180° domain wall on the (31-40) plane in wurtzite MgS, IDB* structure, kink-kink separation 3.5 cells, kink-mediated wall motion using the existing kinks, ε_biax = -3% (⊥ polar axis) / PBEsol (remark: not checked against measurements) / domain wall formation energy (DWE) 114.5 mJ/m² / Peierls energy barrier for one-step translation of the whole domain wall 65.1 mJ/m² / polarization change across the domain wall 122.0 μC/cm2
180° wall with an (100) wall plane in the polar o-phase (Pca2_1) of HfO2, with the tetragonal pattern kept and the polar layers shifted by half a cell / LDA on r2SCAN+rVV10 geometries (remark: not checked against measurements) / domain wall formation energy (DWE) 520 mJ/m²
180° wall with an (100) wall plane in the polar o-phase (Pca2_1) of ZrO2, tetragonal distortion pattern preserved, polar layers offset by half a unit cell, strain perpendicular to the polar axis of 0% along a and +3% along b / r2SCAN+rVV10 (remark: not checked against measurements) / domain wall formation energy (DWE) 309 mJ/m² / polarisation change across the wall, with oxygen remaining in its cation tetrahedron 97.5 μC/cm2 / expansion across the domain wall 12 pm
the 180° domain wall on (31-40) in wurtzite CuBr, an IDB* with a kink every 3½ cells, whose step moves those kinks, at +3% biaxial strain across the polar axis / r2SCAN (remark: not checked against measurements) / domain wall formation energy (DWE) 21.7 mJ/m² / Peierls energy barrier for one-step translation of the whole domain wall 18.9 mJ/m² / polarization change across the domain wall 52.9 μC/cm2
180° domain wall on the (11-20) plane in wurtzite Al0.750Sc0.125Y0.125N, armchair inversion domain wall, one random 240-site supercell / LDA on r2SCAN+rVV10 geometries (remark: not checked against measurements) / domain wall formation energy (DWE) 235 mJ/m² / average domain wall migration barrier per unit area for a one-step advance of a flat wall 196 mJ/m²
180° domain wall on the (31-40) plane in wurtzite GaP, kinked IDB*, kink spacing 3½ cells, migrating by kink motion / r2SCAN (remark: not checked against measurements) / domain wall formation energy (DWE) 279.5 mJ/m² / Peierls energy barrier for one-step translation of the whole domain wall 143.9 mJ/m² / polarization change across the domain wall 188.0 μC/cm2
180° domain wall on the (21-30) plane in wurtzite InN, IDB* structure, kink-kink separation 2.5 cells, kink-mediated wall motion using the existing kinks, ε_biax = +4% (⊥ polar axis) / PBEsol (remark: not checked against measurements; one structure has almost no gap) / domain wall formation energy (DWE) 177.5 mJ/m² / Peierls energy barrier for one-step translation of the whole domain wall 80.1 mJ/m²
180° domain wall on the (21-30) plane in wurtzite ZnO, kinked IDB*, kink spacing 2½ cells, migrating by kink motion / LDA on r2SCAN+rVV10 geometries (remark: not checked against measurements) / domain wall formation energy (DWE) 213.4 mJ/m² / Peierls energy barrier for one-step translation of the whole domain wall 96.8 mJ/m²
180° domain wall on the (11-20) plane in wurtzite MgTe, armchair-type inversion domain boundary, (0001) biaxial strain +3% / r2SCAN+rVV10 (remark: not checked against measurements) / domain wall formation energy (DWE) 63.2 mJ/m² / Peierls energy barrier for one-step translation of the whole domain wall 66.4 mJ/m² / zero-barrier field for rigid domain-wall motion at 0 K 16 MV/cm / polarization change across the domain wall 80.0 μC/cm2
180° wall with an (010) wall plane in the polar o-phase (Pca2_1) of Hf0.5Zr0.5O2, with the tetragonal pattern reversed and the polar layers shifted by half a cell, cations ordered in planes that alternate along c, at -1% biaxial strain across the polar axis / HSE06 on r2SCAN+rVV10 geometries (remark: not checked against measurements) / domain wall formation energy (DWE) 262.1 mJ/m² / barrier to translate the whole wall by one step with each O remaining in its original cation tetrahedron 447.7 mJ/m²
the 180° domain wall on (10-10) in wurtzite ZnS, the zigzag inversion boundary IDB*, at -2% biaxial strain across the polar axis / PBEsol (remark: not checked against measurements) / domain wall formation energy (DWE) 181.1 mJ/m² / Peierls energy barrier for one-step translation of the whole domain wall 299.8 mJ/m² / polarization change across the domain wall 136.3 μC/cm2
180° domain wall on the (21-30) plane in wurtzite AlN, IDB* structure, kink-kink separation 2.5 cells, kink-mediated wall motion using the existing kinks, ε_biax = +1% (⊥ polar axis) / LDA on r2SCAN+rVV10 geometries (remark: not checked against measurements) / domain wall formation energy (DWE) 286.7 mJ/m² / Peierls energy barrier for one-step translation of the whole domain wall 172.4 mJ/m²
the 180° domain wall on (010) in polar orthorhombic (Pca21) Zr0.944Ti0.056O2, with the tetragonal pattern kept and the polar layers in register, one random arrangement of 216 sites / HSE06 on r2SCAN+rVV10 geometries (remark: not checked against measurements; the walls aren't all flat) / domain wall formation energy (DWE) 210 mJ/m²
the 180° domain wall on (10-10) in wurtzite Ga0.935Sc0.065N, the zigzag inversion boundary IDB*, one random arrangement of 216 sites / r2SCAN on r2SCAN+rVV10 geometries (remark: not checked against measurements) / domain wall formation energy (DWE) 291 mJ/m² / average domain wall migration barrier per unit area for a one-step advance of a flat wall 524 mJ/m²
the 180° domain wall on (21-30) in wurtzite MgSe, an IDB* with a kink every 2½ cells, whose step moves those kinks / LDA on r2SCAN+rVV10 geometries (remark: not checked against measurements) / domain wall formation energy (DWE) 93.1 mJ/m² / Peierls energy barrier for one-step translation of the whole domain wall 60.7 mJ/m²
180° wall with an (110) wall plane in the polar o-phase (Pca2_1) of Zr0.75Hf0.25O2, a twin that exchanges a and b, by the operation (b,-a,-c), cations ordered with one Hf in each 12-atom cell / HSE06 on r2SCAN+rVV10 geometries (remark: not checked against measurements; the cell's two walls differ) / domain wall formation energy (DWE) 477.6 mJ/m² / barrier to translate the whole wall by one step with each O remaining in its original cation tetrahedron 66.7 mJ/m²
180° domain wall on the (10-10) plane in wurtzite Al0.796La0.204N, inversion boundary IDB* with zigzag structure, one sample of random alloy disorder on 216 sites / HSE06 on r2SCAN+rVV10 geometries (remark: not checked against measurements) / domain wall formation energy (DWE) 134 mJ/m² / average domain wall migration barrier per unit area for a one-step advance of a flat wall 485 mJ/m²
180° domain wall on the (11-20) plane in wurtzite Zn0.500Mg0.500O, armchair inversion domain wall, one random 240-site supercell / LDA on r2SCAN+rVV10 geometries (remark: not checked against measurements) / domain wall formation energy (DWE) 196 mJ/m² / average domain wall migration barrier per unit area for a one-step advance of a flat wall 126 mJ/m²
180° domain wall on the (21-30) plane in wurtzite GaN, IDB* structure, kink-kink separation 2.5 cells, kink-mediated wall motion using the existing kinks, ε_biax = -4% (⊥ polar axis) / LDA on r2SCAN+rVV10 geometries (remark: not checked against measurements) / domain wall formation energy (DWE) 499.6 mJ/m² / Peierls energy barrier for one-step translation of the whole domain wall 306.0 mJ/m²
180° domain wall on the (10-10) plane in wurtzite Al0.917Mg0.056Ta0.028N, inversion boundary IDB* with zigzag structure, one sample of random alloy disorder on 216 sites / HSE06 on r2SCAN+rVV10 geometries (remark: not checked against measurements) / domain wall formation energy (DWE) 229 mJ/m² / average domain wall migration barrier per unit area for a one-step advance of a flat wall 522 mJ/m²
the 180° domain wall on (11-20) in wurtzite Al0.917In0.083N, the armchair inversion boundary, one random arrangement of 240 sites / LDA on r2SCAN+rVV10 geometries (remark: not checked against measurements) / domain wall formation energy (DWE) 300 mJ/m² / average domain wall migration barrier per unit area for a one-step advance of a flat wall 303 mJ/m²
180° domain wall on the (21-30) plane in wurtzite Al0.667Y0.333N, kinked IDB*, kink spacing 2½ cells, migrating by kink motion, single random configuration of 216 sites / PBEsol on r2SCAN+rVV10 geometries (remark: not checked against measurements) / domain wall formation energy (DWE) 200 mJ/m²
180° domain wall on the (11-20) plane in wurtzite Al0.583Mg0.208Ti0.208N, armchair inversion domain wall, one random 240-site supercell / LDA on r2SCAN+rVV10 geometries (remark: not checked against measurements) / domain wall formation energy (DWE) 223 mJ/m² / average domain wall migration barrier per unit area for a one-step advance of a flat wall 193 mJ/m²
180° domain wall on the (10-10) plane in wurtzite Al0.500Mg0.250Hf0.250N, inversion boundary IDB* with zigzag structure, one sample of random alloy disorder on 216 sites / r2SCAN+rVV10 (remark: not checked against measurements) / domain wall formation energy (DWE) 162 mJ/m² / average domain wall migration barrier per unit area for a one-step advance of a flat wall 225 mJ/m²
180° domain wall on the (10-10) plane in wurtzite Al0.833B0.167N, inversion boundary IDB* with zigzag structure, one sample of random alloy disorder on 216 sites / r2SCAN+rVV10 (remark: not checked against measurements) / domain wall formation energy (DWE) 256 mJ/m² / average domain wall migration barrier per unit area for a one-step advance of a flat wall 467 mJ/m²
180° polarization domain wall with (100) as its wall plane in ferroelectric tetragonal PbTi0.833Hf0.167O3, one randomly disordered 180-site structure / r2SCAN+rVV10 (remark: not checked against measurements) / domain wall formation energy (DWE) 160 mJ/m² / average domain wall migration barrier per unit area for a one-step advance of a flat wall 63 mJ/m²
the 180° domain wall on (10-10) in wurtzite Al0.833Ca0.083Hf0.083N, the zigzag inversion boundary IDB*, one random arrangement of 216 sites / HSE06 on r2SCAN+rVV10 geometries (remark: not checked against measurements) / domain wall formation energy (DWE) 181 mJ/m² / average domain wall migration barrier per unit area for a one-step advance of a flat wall 398 mJ/m²
180° domain wall on the (10-10) plane in wurtzite Zn0.833Ca0.167O, inversion boundary IDB* with zigzag structure, one sample of random alloy disorder on 216 sites / PBEsol on r2SCAN+rVV10 geometries (remark: not checked against measurements) / domain wall formation energy (DWE) 129 mJ/m²
180° domain wall on the (31-40) plane in wurtzite AlP, kinked IDB*, kink spacing 3½ cells, migrating by kink motion / r2SCAN (remark: not checked against measurements) / domain wall formation energy (DWE) 226.2 mJ/m² / Peierls energy barrier for one-step translation of the whole domain wall 121.7 mJ/m² / polarization change across the domain wall 183.9 μC/cm2
180° domain wall on the (10-10) plane in wurtzite Al0.750Ga0.250N, inversion boundary IDB* with zigzag structure, one sample of random alloy disorder on 216 sites / r2SCAN+rVV10 (remark: not checked against measurements) / domain wall formation energy (DWE) 282 mJ/m² / average domain wall migration barrier per unit area for a one-step advance of a flat wall 564 mJ/m²
the 180° domain wall on (10-10) in wurtzite Zn0.750Cd0.250O, the zigzag inversion boundary IDB*, one random arrangement of 216 sites / HSE06 on r2SCAN+rVV10 geometries (remark: not checked against measurements) / domain wall formation energy (DWE) 116 mJ/m² / average domain wall migration barrier per unit area for a one-step advance of a flat wall 213 mJ/m²
180° domain wall on the (10-10) plane in wurtzite ZnSe, zigzag IDB* between domains of opposite polarity / RPA@r2SCAN on r2SCAN+rVV10 geometries (remark: not checked against measurements; in a short cell, with convergence untested) / domain wall formation energy (DWE) 150 mJ/m² / Peierls energy barrier for one-step translation of the whole domain wall 234.0 mJ/m²